Calculated properties

When Rb2BaCd2Se2S2 (Cm) is calculated with r2SCAN, the electron effective mass is 0.28 m_0. When YAlO3 (Pnma) is calculated with r2SCAN, the computed band gap is 6.26 eV. When substitutional sulfur on the bromine site in a sheet of LaBrI2 (1/8 substitution) is calculated with SCAN+rVV10, the VBM depth below vacuum is 6.58 eV. When substitutional ruthenium on the copper site in CuPN2 (I-42d) (25% Ru-doped) is calculated with r2SCAN, the net magnetic moment of the simulation cell (spin only) is 1 μB and the maximum atom-resolved spin moment is 0.654 μB. We ran evGW@r2SCAN on Sr5CaO6 (C2/m) and found that its computed max. energy gap near E_F is 5.288 eV and its computed energy separation between the highest filled and lowest empty states is 5.288 eV. When the (110) surface plane of Ra2TlTaO6 (Fm-3m) (6.0-Å-thick slab) is calculated with PBEsol, the computed band gap is 0.40 eV. When the (100) surface of ScSeS (P21) (7.4 Å film) is calculated with WC (remark: doubtful: it includes the strain energy of another functional's geometry), the surface energy is 0.68 J/m2. When ordered GaTe0.5S0.5 (C2/m) is calculated with HISS, the computed band gap is 1.70 eV.